- InGaZnO₄ (amorphous), In atom (neighbours O at 2.08, 2.09, 2.17, 2.22, 2.25 and 2.29 Å; nearest metal Zn at 3.13 Å; 5.13 Å from the defect) at interstitial H (charge 0; as H on metal; nearest metals Zn at 1.7 Å, Zn at 1.7 Å, Ga at 3.1 Å, Ga at 3.2 Å and Zn at 3.4 Å): r2SCAN meta-GGA (remark: a learned potential made the glass; the structure isn't a minimum in HSE06; this method's Ga and In couplings were 30 to 70% too small in two measured radicals; the isotropic part lacks core polarization; this form is never the stable one in HSE06) ¹¹⁵In Fermi contact hyperfine coupling -27.4 MHz, ¹¹⁵In A-tensor principal value (smallest by absolute value) -26.5 MHz, intermediate-magnitude principal value of the ¹¹⁵In hyperfine tensor -27.6 MHz, principal value of A(¹¹⁵In) with the largest magnitude -28.2 MHz